Calculated properties

PbSi3Ge4 (R3m) was studied in r2SCAN meta-GGA, where its DOS near E_F (about ±0.2 eV) equals 0.116 states/eV per atom.

NbMo2CrO6 (R3) was studied in DFT (PBEsol) (remark: doubtful), where its DOS near E_F (about ±0.2 eV) equals 0.367 states/eV per atom, its spin polarization near E_F equals -18.30 %, its arithmetic mean of the Voigt and Reuss shear moduli equals 63.26 GPa, its Young's modulus (Voigt–Reuss–Hill average) equals 173.8 GPa, its single-crystal elastic constant C11 equals 245.8 GPa and its single-crystal elastic constant C12 equals 183.2 GPa.

Zn3Al (Imm2) was studied in r2SCAN meta-GGA, where its DOS near E_F (about ±0.2 eV) equals 0.317 states/eV per atom and its ⟨v_F⟩ equals 10.94 10⁵ m/s.

Within DFT (PBEsol), ordered W0.5Mo0.5Pt (Pmmm) is found to have a DOS near E_F (about ±0.2 eV) of 0.778 states/eV per atom, a ⟨v_F⟩ of 3.754 10⁵ m/s, an arithmetic mean of the Voigt and Reuss shear moduli of 161.8 GPa, a Young's modulus (Voigt–Reuss–Hill average) of 414.7 GPa, an isotropic Poisson ratio (VRH) of 0.281 and a longitudinal acoustic velocity (polycrystalline average) of 5.354 km/s.

Within HSE06 hybrid DFT, Mo2Ru3Ni (P-6m2) ([11-20]–[1-100] shear strain: +6.75%) is found to have a DOS near E_F (about ±0.2 eV) of 0.644 states/eV per atom, a spin polarization near E_F of -4.86 % and a highest spin magnetic moment among all atomic sites of 0.989 μ_B.

MgLaCu2Ge2 (P-3m1) (lattice fixed to that of MgLaPd2Ge2) was studied in BLYP, where its DOS near E_F (about ±0.2 eV) equals 0.442 states/eV per atom.

Within rVV10, Rh3NiGa2 (P-3m1) is found to have a DOS near E_F (about ±0.2 eV) of 0.831 states/eV per atom, a spin polarization near E_F of -41.20 % and a highest spin magnetic moment among all atomic sites of 0.668 μ_B.

L12 Ni3In (+1.2% [001] uniaxial strain) was studied in AM05, where its DOS near E_F (about ±0.2 eV) equals 1.082 states/eV per atom, its ⟨v_F⟩ equals 2.237 10⁵ m/s, its spin polarization near E_F equals -47.27 % and its highest spin magnetic moment among all atomic sites equals 0.253 μ_B.